Computed values

1. ferroelectric Pca2_1 HfO2(001) film sandwiched between Mo(110) electrodes under short-circuit conditions, 8 cation planes thick, bcc Mo strained to fit the film, abrupt single-domain model, polarization counted from cubic fluorite, with 1/2 H added for each outermost cation at its top interface, polarized away from the top interface: PBEsol on r2SCAN+rVV10 geometries (remark: not checked against measurements) shift of the top interface's electron barrier from the stoichiometric interface's -0.11 eV
2. Ta(110) (clean surface), ordered monolayer of the carboxylic acid C12H24O2 (R-COOH → RCOO* + ½ H2, R = undecyl), 5.21 molecules per nm², 2 per cell: rev-vdW-DF2 (remark: this kind of calculation missed its lab check; such tilts were far too large; a carboxylate has bent over, and binds through its carbon too) mean tilt of the tails from the surface normal 26.5 degrees